Calculated properties

Ta3CP (Cmcm) by r2SCAN → ρ_calc 13.97 g/cm^3, mean nearest-neighbour (NN) spacing 2.243 Å, lattice parameter a 3.314 Å, cell length b 10.47 Å, c-axis lattice parameter 8.023 Å, average Ta-site bond length (2 nearest neighbors) 2.203 Å
CsCoBr3 (Pm-3m) by r2SCAN (remark: not the ground state) → ρ_calc 4.932 g/cm^3, mean nearest-neighbour (NN) spacing 2.846 Å, lattice parameter a 5.257 Å, mean distance between the Co site and its first-shell neighbors 2.629 Å
RbGeTe2 (I4/mcm) by r2SCAN → ρ_calc 4.912 g/cm^3, mean nearest-neighbour (NN) spacing 2.954 Å, lattice parameter a 8.881 Å, c-axis lattice parameter 7.085 Å, average Ge-site bond length (4 nearest neighbors) 2.758 Å
NiGaF5 (Immm) by r2SCAN → ρ_calc 4.316 g/cm^3, mean nearest-neighbour (NN) spacing 1.876 Å, lattice parameter a 3.651 Å, cell length b 6.233 Å, c-axis lattice parameter 7.555 Å, average Ni-site bond length (2 nearest neighbors) 1.898 Å
BaAu5Zn (I-4m2) by r2SCAN → ρ_calc 13.69 g/cm^3, mean nearest-neighbour (NN) spacing 2.847 Å, lattice parameter a 7.303 Å, c-axis lattice parameter 5.400 Å, average Ba-site bond length (12 nearest neighbors) 3.296 Å
Ca3Cu4In2 (C2/m) by r2SCAN → ρ_calc 5.131 g/cm^3, mean nearest-neighbour (NN) spacing 2.710 Å, lattice parameter a 11.35 Å, cell length b 4.336 Å, c-axis lattice parameter 8.633 Å, lattice parameter β (conventional cell) 113.0 deg
Cs3TeO4F (I4/mcm) by r2SCAN → ρ_calc 4.722 g/cm^3, mean nearest-neighbour (NN) spacing 2.360 Å, lattice parameter a 8.162 Å, c-axis lattice parameter 12.86 Å
Fe6AlGe2 (P-62m) by PBEsol → ρ_calc 7.928 g/cm^3, mean nearest-neighbour (NN) spacing 2.429 Å, lattice parameter a 6.794 Å, c-axis lattice parameter 2.658 Å, average Al-site bond length (9 nearest neighbors) 2.456 Å
rock-salt zinc oxide, uniaxial strain ∥ [001]: -0.75% by HSE06 → ρ_calc 6.934 g/cm^3, mean nearest-neighbour (NN) spacing 2.121 Å, minimum distance from O to its nearest neighbors 2.121 Å, longest O bond length in the first coordination shell 2.143 Å, average transverse strain 0.289 % [experiment: unstrained ZnO (rock salt, Fm-3m): density 6.91 g/cm³]
YGaH6 (Fm-3m) by HSE06 → ρ_calc 2.405 g/cm^3, mean nearest-neighbour (NN) spacing 1.779 Å, lattice parameter a 7.691 Å, average H-site bond length (2 nearest neighbors) 1.923 Å
Y3Al (Pm-3m) by PBEsol → ρ_calc 4.656 g/cm^3, mean nearest-neighbour (NN) spacing 3.333 Å, lattice parameter a 4.714 Å, mean distance between the Y site and its first-shell neighbors 3.333 Å
InGa3N2As2 (P3m1) by r2SCAN → ρ_calc 5.830 g/cm^3, mean nearest-neighbour (NN) spacing 2.133 Å, lattice parameter a 3.701 Å, c-axis lattice parameter 12.05 Å, average N-site bond length (4 nearest neighbors) 2.140 Å
Rh2CoAs (I4/mmm) by PBEsol → ρ_calc 10.91 g/cm^3, mean nearest-neighbour (NN) spacing 2.598 Å, lattice parameter a 3.850 Å, c-axis lattice parameter 6.976 Å, average As-site bond length (12 nearest neighbors) 2.639 Å
Ge3H12AlN (R3m) by r2SCAN+rVV10 → ρ_calc 2.196 g/cm^3, mean nearest-neighbour (NN) spacing 1.566 Å, lattice parameter a 10.22 Å, c-axis lattice parameter 6.798 Å, average Ge-site bond length (3 nearest neighbors) 1.519 Å
BaNiS2O8 (R-3) by r2SCAN → ρ_calc 4.319 g/cm^3, mean nearest-neighbour (NN) spacing 1.640 Å, lattice parameter a 4.849 Å, c-axis lattice parameter 21.98 Å, average S-site bond length (4 nearest neighbors) 1.478 Å
Sr2NiO4 (I4/mmm), collinear AFM, moments changing sign from one (101) plane to the next by PBEsol → ρ_calc 5.632 g/cm^3, mean nearest-neighbour (NN) spacing 2.065 Å
GaScB2N4 (I-4m2) by HSE06 → ρ_calc 3.842 g/cm^3, mean nearest-neighbour (NN) spacing 1.490 Å, lattice parameter a 5.053 Å, c-axis lattice parameter 6.509 Å, average B-site bond length (6 nearest neighbors) 2.145 Å
CaTiBr5 (C2/c) by r2SCAN → ρ_calc 3.670 g/cm^3, mean nearest-neighbour (NN) spacing 2.611 Å, lattice parameter a 11.65 Å, cell length b 8.322 Å, c-axis lattice parameter 9.954 Å, lattice parameter β (conventional cell) 113.9 deg
CaZn7O12 (Im-3) by PBEsol → ρ_calc 5.591 g/cm^3, mean nearest-neighbour (NN) spacing 1.955 Å, lattice parameter a 7.427 Å, mean distance between the Zn site and its first-shell neighbors 1.965 Å
CdSbP (R3m) by PBEsol → ρ_calc 6.467 g/cm^3, mean nearest-neighbour (NN) spacing 2.731 Å, lattice parameter a 3.756 Å, c-axis lattice parameter 16.72 Å, average Cd-site bond length (13 nearest neighbors) 3.354 Å
Nb3VAu2 (P1) by r2SCAN → ρ_calc 11.86 g/cm^3, mean nearest-neighbour (NN) spacing 2.735 Å
Mg4La4BiP3O2 (Amm2) by r2SCAN → ρ_calc 5.654 g/cm^3, mean nearest-neighbour (NN) spacing 2.518 Å, lattice parameter a 6.056 Å, cell length b 6.055 Å, c-axis lattice parameter 15.81 Å, average P-site bond length (9 nearest neighbors) 3.020 Å
lanthanum chromate(V) (C2/c) by r2SCAN → ρ_calc 5.261 g/cm^3, mean nearest-neighbour (NN) spacing 1.847 Å, lattice parameter a 7.336 Å, cell length b 11.96 Å, c-axis lattice parameter 5.187 Å, lattice parameter β (conventional cell) 135.0 deg
La3SiN (Cmcm) by PBEsol → ρ_calc 6.444 g/cm^3, mean nearest-neighbour (NN) spacing 2.671 Å, lattice parameter a 3.883 Å, cell length b 12.24 Å, c-axis lattice parameter 9.951 Å, average La-site bond length (2 nearest neighbors) 2.569 Å